Simulation summary

When the C_i–Bi_Si complex in diamond cubic Si (Fd-3m) (net spin 1 μB at charge 0 and 0 μB at charge -1) is calculated with hybrid DFT (HSE06), the mass-weighted displacement ΔQ between charge states 0 and -1 is 1.07 amu^½ Å and the ΔR_max between charge states 0 and -1 is 0.10 Å.

When Ba on Hf's site next to F on O's site in monoclinic HfO2 (P21/c) (on the O site with 3 Hf neighbours at a mean 2.08 Å, net spin 1 μB at charge -2 and 0 μB at charge -3) is calculated with hybrid DFT (HSE06) (remark: it has rearranged away from the named sites; one charge is never the lowest (negative U)), the mass-weighted displacement ΔQ between charge states -2 and -3 is 2.37 amu^½ Å and the ΔR_max between charge states -2 and -3 is 0.12 Å.

When the Na_Al defect in alpha-Al2O3 (net spin 3 μB at charge +1 and 2 μB at charge 0) is calculated with HISS (remark: the spin is unsure), the mass-weighted displacement ΔQ between charge states +1 and 0 is 1.54 amu^½ Å and the ΔR_max between charge states +1 and 0 is 0.14 Å.

When interstitial O near the SiO2/Si(110) interface (1.2 Å into the Si from interface 2, bonded to 2 Si at charge 0, bonded to 2 Si at charge -2) is calculated with hybrid DFT (HSE06) (remark: one site in one model; one charge is only metastable; its rebonding leaves an atom further out short of a bond; this method missed its lab check; includes rebonding), the mass-weighted displacement ΔQ between charge states 0 and -2 is 11.2 amu^½ Å.